Simulation summary

1. germanium (111) surface, fully chlorine-terminated with one Cl per top Ge atom, after adsorbing 3.2 Cl per nm², surface area of 1.25 nm² per cell: r2SCAN+rVV10 (remark: a rebuilt layer, which a real surface needn't reach; from a provisional projection) mean Cl-Ge ICOHP (added Cl bonded to 1 Ge) -6.15 eV, mean Cl-Ge bond order ICOBI (added Cl bonded to 1 Ge) 0.84